Simulation summary

At the r2SCAN, from the elastic constants level, InTe2Y3 (#71) shows a longitudinal sound speed of a polycrystal of 4.14 km/s, a shear sound speed of a polycrystal of 2.34 km/s and a Debye temperature from the elastic constants of 241 K.
At the r2SCAN+U, from the elastic constants level, CuV5O12 (C2) shows a longitudinal sound speed of a polycrystal of 5.70 km/s, a shear sound speed of a polycrystal of 3.04 km/s and a Debye temperature from the elastic constants of 425 K.
According to r2SCAN, from the elastic constants, Cr3GaMg2S8 (#166) has a longitudinal sound speed of a polycrystal of 6.38 km/s, a shear sound speed of a polycrystal of 3.31 km/s and a Debye temperature from the elastic constants of 409 K.
According to r2SCAN, from the elastic constants, LiNbO3-type MgO3Sn has a longitudinal sound speed of a polycrystal of 7.34 km/s, a shear sound speed of a polycrystal of 4.16 km/s and a Debye temperature from the elastic constants of 618 K.
At the r2SCAN, from the elastic constants level, GaO3Si (#162) shows a longitudinal sound speed of a polycrystal of 7.92 km/s, a shear sound speed of a polycrystal of 4.36 km/s and a Debye temperature from the elastic constants of 630 K.
At the r2SCAN, from the elastic constants level, Te2O5 (P21) shows a longitudinal sound speed of a polycrystal of 4.48 km/s, a shear sound speed of a polycrystal of 2.83 km/s and a Debye temperature from the elastic constants of 356 K.
According to r2SCAN, from the elastic constants, CsTe3YZn (#63) has a longitudinal sound speed of a polycrystal of 2.70 km/s, a shear sound speed of a polycrystal of 1.57 km/s and a Debye temperature from the elastic constants of 150 K.
At the r2SCAN, from the elastic constants level, BaMnO6Te (#149) shows a longitudinal sound speed of a polycrystal of 5.65 km/s, a shear sound speed of a polycrystal of 3.00 km/s and a Debye temperature from the elastic constants of 400 K.
At the r2SCAN, from the elastic constants level, HfSi2O6 (C2/c) shows a longitudinal sound speed of a polycrystal of 6.25 km/s, a shear sound speed of a polycrystal of 3.58 km/s and a Debye temperature from the elastic constants of 504 K.
According to r2SCAN+U, from the elastic constants, As4Cd3Cu2O16 (#1) has a longitudinal sound speed of a polycrystal of 3.85 km/s, a shear sound speed of a polycrystal of 2.01 km/s and a Debye temperature from the elastic constants of 268 K.
According to r2SCAN, from the elastic constants, B3 BeSe has a longitudinal sound speed of a polycrystal of 6.05 km/s, a shear sound speed of a polycrystal of 3.66 km/s and a Debye temperature from the elastic constants of 464 K.
According to r2SCAN+D4, from the elastic constants, MoSeTe (#164) has a longitudinal sound speed of a polycrystal of 3.37 km/s, a shear sound speed of a polycrystal of 2.04 km/s and a Debye temperature from the elastic constants of 215 K.
At the r2SCAN, from the elastic constants level, Al4GeO8 (#12) shows a longitudinal sound speed of a polycrystal of 9.17 km/s, a shear sound speed of a polycrystal of 5.24 km/s and a Debye temperature from the elastic constants of 797 K.
According to r2SCAN, from the elastic constants, sinhalite (AlBMgO4) has a longitudinal sound speed of a polycrystal of 9.95 km/s, a shear sound speed of a polycrystal of 5.94 km/s and a Debye temperature from the elastic constants of 947 K.
At the r2SCAN+rVV10, from the elastic constants level, Br2Sr2Te (#164) shows a longitudinal sound speed of a polycrystal of 3.19 km/s, a shear sound speed of a polycrystal of 1.63 km/s and a Debye temperature from the elastic constants of 162 K.
At the r2SCAN, from the elastic constants level, Ca4K2O21Si8 (#2) shows a longitudinal sound speed of a polycrystal of 6.79 km/s, a shear sound speed of a polycrystal of 3.87 km/s and a Debye temperature from the elastic constants of 532 K.